DFT results

Al1 Ga2 P1 Sb2 (space group P3m1) by DFT (PBE) → density of states within about 0.4 eV of the Fermi energy 0.062 states/eV per atom
Co2 Mn1 Ti1 (space group Fm-3m), neutral Co antisite on the Mn site, 32-site supercell by DFT-LDA (remark: doubtful) → density of states within about 0.4 eV of the Fermi energy 0.858 states/eV per atom, net spin magnetization integrated over the cell 34.86 Bohr magnetons
Ge1 Pt8 Si3 (space group C2/m) by r2SCAN meta-GGA → density of states within about 0.4 eV of the Fermi energy 0.248 states/eV per atom
Co4 Sc1 Ti1 (space group F-43m), neutral vacancy on the Co sublattice, 24-site supercell by DFT (PBEsol) → density of states within about 0.4 eV of the Fermi energy 1.303 states/eV per atom, spin polarisation near the Fermi level -32.23 %, net spin magnetization integrated over the cell 9.882 Bohr magnetons, largest local magnetic moment (spin contribution) 0.961 Bohr magnetons
CuPt-ordered In2AsSb, Te dopant on a Sb site, 1 out of 7 by r2SCAN meta-GGA → density of states within about 0.4 eV of the Fermi energy 0.136 states/eV per atom
O8 Ti3 W1 (space group Cmmm), neutral vacancy on the O sublattice (site 2 of 3), 24-site supercell by DFT (PBEsol) (remark: doubtful) → density of states within about 0.4 eV of the Fermi energy 0.496 states/eV per atom
Ag5Pb2O6 (space group P-31m), neutral Pb vacancy, 26-atom cell by DFT-LDA (remark: doubtful) → density of states within about 0.4 eV of the Fermi energy 0.426 states/eV per atom
sudburyite (PdSb), Zn dopant on a Pd site, 1 out of 16 by r2SCAN meta-GGA → density of states within about 0.4 eV of the Fermi energy 0.419 states/eV per atom
Nb1 S1 Se3 Ta1 (space group P3m1) by vdW-DF-cx (remark: doubtful) → density of states within about 0.4 eV of the Fermi energy 0.673 states/eV per atom
Ni8GeSi3 (space group Pm), neutral Ni vacancy (site 2 of 8), 24-atom cell by DFT (PBEsol) → density of states within about 0.4 eV of the Fermi energy 0.427 states/eV per atom
C1 N1 Nb4 (space group P2_1/m) by DFT-LDA → density of states within about 0.4 eV of the Fermi energy 0.446 states/eV per atom
Ti3Al5 (space group Pmmm), neutral Al vacancy (site 3 of 4), 32-atom cell by DFT (PBE) → density of states within about 0.4 eV of the Fermi energy 0.657 states/eV per atom